Simulation summary

compound; space group; system; method; result
V3C; Pnma; (010) surface, 16.4 Å film; SevenNet-l3i5 (machine-learned potential); surface energy 3.07 J/m²
orthorhombic Ni3Ir3Zr2; Pmmm; -; r2SCAN; density of states within about 0.4 eV of the Fermi level 0.746 states/eV per atom